Calculated properties

When ZrO2 (polar orthorhombic, Pca2_1) co-doped with La on 6.25% and Si on 3.12% of cation sites, with charge-compensating vacancies on 1.56% of the O sublattice (stress-free, Zr29La2SiO63 SQS supercell, one configuration) is calculated with LDA (remark: not checked against measurements), the calculated bandgap energy (counting any defect levels) is 3.65 eV.
We ran harmonic transition-state theory on RPBE//rev-vdW-DF2 on the reaction TaNF2* → TaNF* + F* on N-terminated ε-TaN(10-11) and found that its log10 of the forward rate constant in s⁻¹ at 200 °C is 6.9, its log10 of the forward rate constant in s⁻¹ at 300 °C is 8.0, its log10 of the forward rate constant in s⁻¹ at 400 °C is 8.7 and its log10 of the reverse reaction rate per site in s⁻¹ at unit coverages and 300 °C is 4.9.
We ran HSE06 on an O vacancy near the interface of Si4O5N2 on Si(001) (2.8 Å into the amorphous Si4O5N2 from interface 1, at a site bonded to 2 Si) (remark: one site in one model; one charge is only metastable; includes a wider rearrangement of the stack; not converged with the cell's size; this method missed its lab check; includes rebonding) and found that its mass-weighted distortion ΔQ (+2/0) is 13.2 amu^½ Å.
When the third transition state in the aqueous cleavage of the Si-N bond of Si(NHSiH3)2(OH)-NHSiH3 (a cluster model of silicon nitride) by water (helped by H3PO4) (3 further explicit waters, etchant at 1 mol/L, associative path; at this point: Si-O forms) is calculated with ωB97M-V/SMD//B3LYP-D4, the Si(central)–N(leaving) Wiberg index is 0.51, the partial charge on the central Si from IAO population analysis is 1.75 e, the IAO charge on the leaving N is -0.94 e and the Wiberg bond index of the forming Si–O bond is 0.07.
When an O vacancy with added F near the interface of orthorhombic Hf0.5Zr0.5O2(100) on amorphous SiO2 (at a depth of 0.7 Å in orthorhombic Hf0.5Zr0.5O2, measured from interface 1) is calculated with r2SCAN (remark: one site in one model; shallow levels aren't counted), the stable charge across the gap of orthorhombic Hf0.5Zr0.5O2 is 1 e.
We ran ωB97M-V//ωB97X-D3(BJ) on the Te(SH) + H⁺ dissociation channel of isolated TeH(SH)⁺ (remark: not checked against measurements) and found that its ΔE of dissociation at 0 K is 7.58 eV.
We ran CCSD(T)//ωB97X-D3(BJ) on the Sb⁻ + H channel of DEA to gaseous SbH (remark: not checked against measurements) and found that its thermochemical reaction threshold ΔE(0 K) is 1.43 eV.
When N on O's site in HfZrO4 in P21 (an ordered alloy, on the 2a site with 2 Zr + 1 Hf + 1 O neighbours at a mean 2.21 Å) is calculated with r2SCAN, the r_min(N–O), charge state q = +5 is 1.29 Å, the magnitude of the N displacement from its lattice site for defect charge +5 is 1.88 Å, the r_min(N–O), charge state q = +4 is 1.34 Å and the magnitude of the N displacement from its lattice site for defect charge +4 is 1.58 Å.
When Ce-substituted Pca2₁ ZrO2, 6.25% of cation sites ((001) film with εxx = εyy = -3% in the film plane, one quasirandom Zr30Ce2O64 supercell, monodomain, index 1 for the long axis, index 3 for the polarization direction relative to fluorite) is calculated with PBEsol (remark: not checked against measurements), the piezoelectric constant e31 is -0.44 C m⁻², the piezoelectric constant e32 is -2.03 C m⁻², the piezoelectric constant e15 is 0.07 C m⁻² and the piezoelectric constant e24 is 0.98 C m⁻².
We ran scalar-relativistic r2SCAN on the isolated neutral Tl–Bi diatomic system (interaction energy as a fraction of the bare internuclear repulsion, lowest state identified) (remark: not checked against measurements) and found that its ratio of the interatomic potential to the unscreened nuclear Coulomb repulsion at 1 Å is 0.00457 and its ratio of the interatomic potential to the unscreened nuclear Coulomb repulsion at 1.1 Å is 0.00322.
We ran optB88-vdW//rev-vdW-DF2 on NO-covered Al-terminated Al3Ta(110) (slab cell with a surface area of 1.4 nm²) (remark: not checked against measurements; the surface itself rearranges; at best metastable in rev-vdW-DF2) and found that its average E_ads at 5.7 adsorbates/nm², negative for exothermic adsorption is -2.58 eV.
When an Au atom occupying a Mg lattice site in MgO (magnesium oxide) (charge state +1, 2 unpaired electrons) is calculated with r2SCAN + T-matrix (remark: not checked against measurements; the defect's scattering is probably a little low; a weak resonance can come from the cell's size; leaves out scattering by the defect's spin or reorientation), the phonon-scattering resonance frequency f_res is 3.6 THz.
We ran rev-vdW-DF2 on cyclo[CH2CH2CH2CH2CH] adsorbed on Co/Si-terminated CoSi(100) and found that its Bader charge on the adsorbate (net) is -0.56 e, its work function shift on adsorption at 1 adsorbate per 1.17 nm² is -0.51 eV and its largest harmonic frequency of the adsorbed species is 2994 1/cm.
When the reaction O-[C3H9Si]* + Hf(NMe2)4 → O-Hf(NMe2)3* + [C3H9Si]NMe2 (Hf(NMe2)4 = tetrakis(dimethylamido)hafnium) at a full inhibitor layer of (dimethylamino)trimethylsilane (bound by SiMe3(NMe2) + H* → SiC3H9* + C2H7N; 2.5 per nm²) on amorphous HfO2 with 6.7 OH per nm² (1.19 nm² cell) is calculated with r2SCAN+rVV10 (remark: not checked against measurements; an unconfirmed saddle; one patch of a glass that a learned potential made; other bonds change too), the ETS relative to the separated reactants is 0.87 eV and the surface reaction barrier starting from the adsorbed state is 1.80 eV.
We ran r2SCAN-D4//ωB97X-D3(BJ) on gaseous GaMe2(OtBu) (name: (tert-butoxo)dimethylgallium) (remark: not checked against measurements) and found that its vertical ionisation energy (VIE) is 8.77 eV and its ionization energy (adiabatic) is 8.22 eV.
We ran a collision-limit estimate on ωB97M-V//PBE0-D3(BJ) on the gas-phase reaction ZrCl3(NEt2) → ZrCl2(NEt2) + Cl (remark: not checked against measurements) and found that its log₁₀ of the upper-bound high-pressure-limit rate coefficient in s⁻¹ at 200 °C is -36.7, its log₁₀ of the upper-bound high-pressure-limit rate coefficient in s⁻¹ at 300 °C is -27.3 and its log₁₀ of the upper-bound high-pressure-limit rate coefficient in s⁻¹ at 400 °C is -20.7.
When gaseous Sn(OH)(dmap) (name: (1-dimethylamino-2-propoxo)(hydroxo)tin) is calculated with ωB97X-D3(BJ), the net atomic charge of tin in the Hirshfeld scheme is 0.35 e, the Hirshfeld (stockholder) charge of coordinated OH is -0.28 e and the Hirshfeld charge on the 1-dimethylamino-2-propoxo ligand is -0.06 e.
We ran BEEF-vdW on rev-vdW-DF2 geometries on an ordered monolayer of the phosphonic acid C8H19O3P (R-PO(OH)2 → RPO3H* + ½ H2, R = octyl) on clean Ta(110) single-crystal surface (4.35 molecules/nm², 1 per cell) (remark: not checked against measurements) and found that its monolayer formation energy per molecule from the uncoated substrate and the vapor (negative values favorable) is -3.25 eV and its substrate work function before coating is 5.01 eV.
We ran LAK on r2SCAN geometries on a Zn atom (bonded to 4 O; 2.97 Å from the defect) at interstitial H (charge -1; as a hydroxyl; nearest metals Zn at 2.5 Å, Ga at 2.5 Å, In at 2.6 Å, In at 2.7 Å and Zn at 3.0 Å) in amorphous InGaZnO4 of low density (5.24 g/cm³) (remark: such values missed their lab check; a learned potential made the glass; metals trap two of the electrons, and in HSE06 such forms are almost never as stable as charge +1; includes a lasting rearrangement of the glass) and found that its nuclear quadrupole coupling constant C_Q of ⁶⁷Zn is 30.6 MHz.
When an interstitial Fe atom adjacent to a Ge substitutional in Si (charge +1, spin 3/2, about Cs symmetry, nucleus: Si with 4 Si at 2.36 to 2.42 Å and 1 Fe at 2.71 Å, 2.71 Å from the atom with the most spin, mean of 2 alike) is calculated with DD-PBE0 on HSE06 geometries, the atomic spin population (Voronoi partitioning) is 0.020 electrons.
When CH3CHCH2* → CH2CHCH2* + H* on the Si-terminated NiSi2(111) surface is calculated with RPBE//rev-vdW-DF2, the activation barrier relative to the adsorbed reactant is 0.83 eV and the transition-state energy referenced to the vapor-phase reactant is 0.50 eV.
We ran CCSD(T)//ωB97X-D3(BJ) on the ionizing collision of an electron with a free CuI molecule yielding Cu + I⁺ + 2e (remark: not checked against measurements; includes a large, rough spin-orbit shift) and found that its thermochemical reaction threshold ΔE(0 K) is 13.04 eV.
We ran r2SCAN-D4//ωB97X-D3(BJ) on the product complex of the gas-phase protolysis CoCp2 + HCl → CoCpCl + CpH (total electron spin 1/2) (remark: not checked against measurements) and found that its H − H(separated reactants) at 298 K is -38.5 kJ/mol.
When the gas-phase dissociative ionization e⁻ + La(vinyl)Cl2 → LaCl2 + C2H3⁺ + 2 e⁻ is calculated with B2GP-PLYP-D3(BJ)//ωB97X-D3(BJ) (remark: not checked against measurements), the thermochemical reaction threshold ΔE(0 K) is 11.98 eV.